Simulation summary

PBEsol (partly with r2SCAN force constants) + T-matrix and Boltzmann transport run on ZnInGaO₄ in R3m, B-for-Zn substitution, ordered model, charge +1, no free-carrier scattering, 1e20 defects/cm³, averaged over directions (remark: the same calculation in r2SCAN missed its lab check on dopants that give free carriers; the real, disordered material conducts heat much less well) finished: lattice thermal conductivity at 300 K (with only the defect's mass change) = 21.9 W/(m K)
PBEsol (partly with r2SCAN force constants) + T-matrix and Boltzmann transport run on alpha-Al2O3 in R-3c, Na on Al's site, charge -2, no free-carrier scattering, 1e20 defects/cm³, averaged over directions (remark: the same calculation in r2SCAN missed its lab check on dopants that give free carriers; the defect's scattering is probably a little low) finished: lattice thermal conductivity at 300 K (free paths limited by boundaries to 20 nm) = 11.0 W/(m K), lattice thermal conductivity at 300 K (free paths limited by boundaries to 100 nm) = 17.9 W/(m K), lattice thermal conductivity at 300 K (free paths limited by boundaries to 1000 nm) = 26.4 W/(m K)